At the r2SCAN+U level, triclinic F1 H1 Mg1 O11 Si4 V2 (No. 2) shows a formation energy of -2.85 eV per atom.

At the hybrid DFT (HSE06) level, monoclinic tantalum pentoxide (Ta2O5) (No. 12) shows a formation energy of -2.93 eV per atom. Experiment gives Ta2O5 (phase not stated) a formation enthalpy of -2100 kJ/mol (298 K).

At the r2SCAN+rVV10 level, monoclinic Ba1 C8 F3 K19 N16 O1 (No. 8) shows a formation energy of -0.99 eV per atom.

According to HSE06+D3, monoclinic Mo3 S16 Se8 W5 (No. 5) has a formation energy of -0.64 eV per atom.

At the r2SCAN+rVV10 level, cubic Cr2 O8 Ti1 (No. 198) shows a formation energy of -2.15 eV per atom.

According to r2SCAN+rVV10, In2V3Cl8 (C2/m) has a formation energy of -1.51 eV per atom.

According to hybrid DFT (HSE06), monoclinic Cu1 K1 Li1 O4 P1 (No. 4) has a formation energy of -2.00 eV per atom.

At the r2SCAN+rVV10 level, IrOsSbTeSeS (P21) shows a formation energy of -0.36 eV per atom.

According to r2SCAN+rVV10, CuSn2As3 (Cc) has a formation energy of -0.09 eV per atom.

At the DFT (r2SCAN) level, tetragonal indium antimonate (InSbO4) (No. 83) shows a formation energy of -1.61 eV per atom.

At the DFT (r2SCAN) level, hexagonal Pd3 W1 (No. 194) shows a formation energy of 0.06 eV per atom.

According to DFT (r2SCAN), monoclinic Ce2 O6 Sr3 (No. 12) has a formation energy of -3.19 eV per atom.

According to DFT (r2SCAN), trigonal Cs1 Ga8 Pt5 (No. 164) has a formation energy of -0.54 eV per atom.

At the DFT (r2SCAN) level, tetragonal La3 Mo1 N5 (No. 140) shows a formation energy of -1.39 eV per atom.

At the DFT (r2SCAN) level, cubic Al2 Fe1 Ir1 (No. 225) shows a formation energy of -0.64 eV per atom.

According to DFT (r2SCAN), triclinic Be1 Ca8 O48 Ru8 Sr8 Y7 (No. 1) has a formation energy of -2.66 eV per atom.

According to hybrid DFT (HSE06), monoclinic Ba1 O8 Ru1 S2 (No. 12) has a formation energy of -1.69 eV per atom.

At the rev-vdW-DF2 level, hexagonal As15 F80 P1 (No. 187) shows a formation energy of -2.11 eV per atom.

According to r2SCAN+rVV10, tetragonal F4 K1 N1 O1 Th2 (No. 119) has a formation energy of -3.74 eV per atom.

According to r2SCAN+rVV10, Pb7LaGdTh7Cl48 (P1) has a formation energy of -2.16 eV per atom.

At the DFT (r2SCAN) level, rhombohedral Hf12 N7 Zr1 (No. 148) shows a formation energy of -1.33 eV per atom.

At the r2SCAN+rVV10 level, rhombohedral Ca1 Se8 Th2 Y2 (No. 166) shows a formation energy of -2.04 eV per atom.

At the r2SCAN+rVV10 level, tetragonal Be2 Cu3 Ga3 Te8 (No. 81) shows a formation energy of -0.34 eV per atom.

According to r2SCAN+rVV10, trigonal Cd2 F2 S1 (No. 164) has a formation energy of -1.80 eV per atom.

At the r2SCAN+rVV10 level, tetragonal tin(IV) fluoride (SnF4) (No. 139) shows a formation energy of -2.67 eV per atom. In the lab, it shows a formation enthalpy of -1188 kJ/mol, or -2.463 eV/atom (298.15 K).

At the hybrid DFT (HSE06) level, triclinic Ag1 La11 Nb4 O28 (No. 1) shows a formation energy of -3.18 eV per atom.

According to r2SCAN+rVV10, Na3Bi2SbSe6 (C2/m) has a formation energy of -0.82 eV per atom.

At the r2SCAN+rVV10 level, Li3Pt5 (P-6m2) shows a formation energy of -0.43 eV per atom.

At the DFT (r2SCAN) level, MgHf2TaN4 (P4/mmm) shows a formation energy of -1.59 eV per atom.

According to rev-vdW-DF2, Hg3Ti5Br10 (P21/m) has a formation energy of -0.99 eV per atom.

According to DFT (r2SCAN), orthorhombic Al1 S3 Si2 Zr3 (No. 59) has a formation energy of -1.30 eV per atom.

At the DFT (r2SCAN) level, monoclinic Ga1 Mg1 O4 Sc1 (No. 10) shows a formation energy of -2.97 eV per atom.